According to DFT (r2SCAN), Cu2HgSnS2Se2 [C2] has a volume per atom of 23.0 Å3/atom.

At the DFT (PBEsol) level, the Ca-Ga-Al compound CaGaAl [P6$_{3}$/mmc] (in the CaGaSn lattice) shows a density of states within about 0.4 eV of the Fermi energy of 0.498 states/eV per atom.

At the evGW0@r2SCAN level, CdCu$_{2}$SiS$_{3}$Se [Cm] shows a computed electronic band gap of 1.68 eV.

According to DFT-LDA, Hg$_{7}$O$_{3}$Cl$_{2}$ [Pbcm] ((001) biaxial strain, ε = +1%) (remark: doubtful: it relaxed to a cell whose proportions differ from the given one's by over 8%) has a computed direct band gap of 0.715 eV.

At the B1WC level, NaSbO$_{2}$ [C2/c] shows a computed direct band gap of 2.259 eV.

At the DFT (r2SCAN) level, the Li-Au-Cu compound Li$_{4}$AuCu$_{3}$ [Pmm2] shows a density of states within about 0.2 eV of the Fermi energy of 0.270 states/eV per atom.

According to optPBE-vdW, iron cobalt germanide (Fe$_{2}$CoGe) [P4/mmm] (remark: without LO-TO splitting) has a top zone-centre optical mode of 274 cm-1.

According to r2SCAN+D3(BJ), Sb$_{2}$PTe$_{3}$ [Cm] has a density of 6.043 g/cc, a mean nearest-neighbor separation of 2.776 Å, a lattice parameter a of 48.92 Å, a lattice parameter b of 4.146 Å, a c of 7.189 Å and a β (conventional cell) of 97.71 °.

At the MACE-MPA-0 (machine-learned potential) level, PbBaGe$_{2}$O$_{6}$ [Fm$\bar{3}$m] shows a speed of sound (longitudinal, polycrystalline) of 5.951 km/s, a transverse elastic wave velocity in the polycrystal of 3.385 km/s and a Debye temperature from elastic wave velocities of 485.1 K.

According to HSE06+D3(BJ), CuS$_{2}$C$_{2}$O$_{6}$F$_{6}$ [P$\bar{1}$] (uniaxial strain ∥ [010]: -1.5%) has a computed electronic band gap of 3.82 eV.

According to DFT (r2SCAN), Ca2AgAuAs2 [P-6m2] has a lattice parameter a of 4.432 Å, a c of 7.906 Å, a density of 6.603 g/cc and a mean nearest-neighbor separation of 2.783 Å.

According to DFT (r2SCAN), the Mn-Co-Pd-Ni compound Mn$_{4}$Co$_{2}$PdNi [Amm2] has a computed electronic band gap of 0.00 eV.

At the DFT (PBEsol) level, AlVO4 [Cmcm] shows a reciprocal of the direction-averaged inverse hole effective mass of 1.855 m₀, a G$_{H}$ of 69.71 GPa, a polycrystalline Young's modulus (Hill) of 173.4 GPa, a VRH Poisson's ratio of 0.244 and a speed of sound (longitudinal, polycrystalline) of 7.538 km/s.

According to WC, simple cubic Sb has a computed electronic band gap of 0.00 eV. When Sb (amorphous) is measured, the band gap is 0.1 eV.

At the MS-PBEl level, the Pd-Bi-Sn compound PdBiSn [R3m] shows a density of states within about 0.2 eV of the Fermi energy of 0.470 states/eV per atom.

At the rev-vdW-DF2 level, chromium sulfide (CrS$_{2}$) [C2/m] (in the TiS$_{2}$ lattice) shows a mean nearest-neighbor separation of 2.365 Å and a mean distance d$_{avg}$ of the 6 nearest atoms from the Cr site of 2.365 Å.

At the DFT (r2SCAN) level, Zn$_{3}$Hg$_{3}$Se$_{4}$Te$_{2}$ [P3m1] shows a volume per atom of 28.0 Å3/atom.

At the hybrid DFT (HSE06) level, LaHfP2 [R-3m] shows a density of states within about 0.2 eV of the Fermi energy of 0.293 states/eV per atom and a Fermi-surface average of v$_{F}$ of 8.111 10⁵ m/s.

According to DFT (PBEsol), Sb4Ta2O11 [P-1] (+3% biaxial strain in the (001) plane, other dimensions held) has an average electron effective mass of 0.85 m₀.

According to OFR2, strontium ruthenium aluminum oxide (Sr$_{2}$RuAlO$_{6}$) [Fm$\bar{3}$m] (remark: not the ground state) has a density of states within about 0.2 eV of the Fermi energy of 0.159 states/eV per atom, a spin polarization around the Fermi energy of 34.60 % and a largest atomic spin magnetic moment of 1.811 μB.

At the DD-PBE0 level, Ti$_{2}$HfGeO$_{8}$ [Cmmm] shows a computed direct band gap of 3.345 eV.

According to PET-MAD-S 1.6 (machine-learned potential), Mg4ZnSe5 [R-3m] has an E$_{form}$ of -1.27 eV per atom.

According to EAM (force field), the Pt-Au-Ag compound PtAuAg$_{2}$ [R$\bar{3}$m] has an elastic constant C$_{44}$ of 30.09 GPa, a VRH Poisson's ratio of 0.377, a speed of sound (longitudinal, polycrystalline) of 3.670 km/s, a transverse elastic wave velocity in the polycrystal of 1.631 km/s and a Debye temperature from elastic wave velocities of 217.1 K.

According to hybrid DFT (HSE06), Ir5CuAl4 [P4/mmm] has a density of states within about 0.2 eV of the Fermi energy of 0.154 states/eV per atom.